First-principles data

At the transition-state theory on ωB97M-V//r2SCAN+rVV10 level, NH3 adsorbed on a full inhibitor layer of acetic acid (bound by AcOH + OH* → C2H3O2* + H2O; 3.4 per nm²) on amorphous SiO₂ film surface with an areal OH density of 4.1/nm² (in-plane cell area 1.45 nm², pressure of the gas 10 Pa) (remark: r2SCAN+rVV10 missed its lab check on layers' densities and losses; one patch of a glass that a learned potential made; the slab has a lower form) shows a log10 θ_eq of the intact molecule at 250 °C, neglecting reactions of -7.2.